ZrTaSnSe5S, sheet by DFT-LDA (remark: doubtful: it includes the strain energy of another functional's geometry) => energy of mixing from ZrTaSnS6 and ZrTaSnSe6 as such sheets 1.857 meV/atom
ZrTaSnSe₂S₄, 2D sheet by DFT-LDA (remark: doubtful: it includes the strain energy of another functional's geometry) => energy of mixing from ZrTaSnS6 and ZrTaSnSe6 as such sheets -1.465 meV/atom
ZrTaSnSe₄S₂, 2D sheet by r2SCAN meta-GGA (remark: doubtful: it includes the strain energy of another functional's geometry) => energy of mixing from ZrTaSnS6 and ZrTaSnSe6 as such sheets -3.212 meV/atom